r²SCAN gives Tb2Cu2In (space group P4/mbm) a wavelength (dip in reflectance) of 530 nm and a reflectance (dip in reflectance) of 43 %. r²SCAN gives MgZrRhPd (space group F-43m) a wavelength (dip in reflectance) of 630 nm and a reflectance (dip in reflectance) of 40 %. r²SCAN gives Y₆BSe₅ (space group C2/m) a wavelength (dip in reflectance) of 500 nm and a reflectance (dip in reflectance) of 18 %. r²SCAN gives Ni₂AuZn₃ (space group P4/mmm) a wavelength (dip in reflectance) of 470 nm and a reflectance (dip in reflectance) of 39 %. r²SCAN gives Zr₆ZnGa₅ (space group Immm) a wavelength (dip in reflectance) of 460 nm and a reflectance (dip in reflectance) of 46 %. r²SCAN gives SrAuGa₂Sn (space group Imm2) a wavelength (dip in reflectance) of 520 nm and a reflectance (dip in reflectance) of 53 %. r2SCAN+rVV10 predicts that La₅PtSe₄ (space group I4/mmm) has a wavelength (dip in reflectance) of 560 nm and a reflectance (dip in reflectance) of 18 %. r²SCAN gives Mg₂Zn₂Al (space group P4/mbm) a wavelength (dip in reflectance) of 600 nm and a reflectance (dip in reflectance) of 65 %. r²SCAN predicts that BaZnInGa₂ (space group Imm2) has a wavelength (dip in reflectance) of 520 nm and a reflectance (dip in reflectance) of 54 %. r²SCAN predicts that Zr3RhGa3Ge2 (space group P-62m) has a wavelength (dip in reflectance) of 520 nm and a reflectance (dip in reflectance) of 47 %. r²SCAN gives Ca₃Mg₂Pt₃In (space group Amm2) a wavelength (dip in reflectance) of 420 nm and a reflectance (dip in reflectance) of 38 %. r²SCAN predicts that Sr₂ScO₄ (space group I4/mmm) has a wavelength (dip in reflectance) of 500 nm and a reflectance (dip in reflectance) of 3 %. r²SCAN predicts that Sr₂Cu₄InGe₃ (space group P4̄m2) has a wavelength (dip in reflectance) of 450 nm and a reflectance (dip in reflectance) of 31 %. r²SCAN gives YAu₆Si₂ (space group P4/mmm) a wavelength (dip in reflectance) of 480 nm and a reflectance (dip in reflectance) of 48 %. r²SCAN gives AcPdSi₃ (space group I4mm) a wavelength (dip in reflectance) of 630 nm and a reflectance (dip in reflectance) of 52 %. r²SCAN gives LaRhZnIn₃ (space group Pmma) a wavelength (dip in reflectance) of 410 nm and a reflectance (dip in reflectance) of 47 %. r²SCAN gives SrScMg₂In₄ (space group R3̄m) a wavelength (dip in reflectance) of 650 nm and a reflectance (dip in reflectance) of 57 %. r²SCAN predicts that BaSrPd₃P₃ (space group Immm) has a wavelength (dip in reflectance) of 510 nm and a reflectance (dip in reflectance) of 34 %. r²SCAN predicts that Tb5S7 (space group C2/m) has a wavelength (dip in reflectance) of 630 nm and a reflectance (dip in reflectance) of 14 %. r²SCAN gives Zn₅In (space group Cmmm) a wavelength (dip in reflectance) of 520 nm and a reflectance (dip in reflectance) of 78 %. r²SCAN gives SrPdSn₂ (space group R3̄m) a wavelength (dip in reflectance) of 440 nm and a reflectance (dip in reflectance) of 39 %. r2SCAN+rVV10 predicts that Sn2Te2Se (space group R-3m) has a wavelength (dip in reflectance) of 520 nm and a reflectance (dip in reflectance) of 34 %. r²SCAN gives La2Pt4ZnGa3 (space group P-4m2) a wavelength (dip in reflectance) of 480 nm and a reflectance (dip in reflectance) of 41 %. r²SCAN predicts that ScCoCuSi₂ (space group I4̄m2) has a wavelength (dip in reflectance) of 520 nm and a reflectance (dip in reflectance) of 43 %.